tetragonal SrCuSF (101) surface (P4/nmm), terminated by S over CuF, from the bulk band edges by hybrid DFT (HSE06) -> electron affinity 2.1 eV
tetragonal Ca2Bi (001) surface (I4/mmm), terminated by Ca over Bi, from the bulk band edges by hybrid DFT (HSE06) -> electron affinity 2.4 eV